Calculated properties

Calculations on a surface C atom (bonded to 3 H, and to B of the adsorbate; 2.0 Å below the adsorbate-free surface's top heavy atom) beside reacted BF3 (split into CH3BF2 (with CH3 from the slab, with no bond to the surface) and F (on Si)) on amorphous SiO2 with 4.1 Si-CH3 per nm² (coverage 0.69 per nm²) with r2SCAN on r2SCAN+rVV10 geometries (remark: one small patch, and a learned potential made the glass; other products may be lower) yield a ground-state QTAIM charge of C of -0.74 e and a q_Bader(C) with the core hole (hole charge included) of -1.45 e.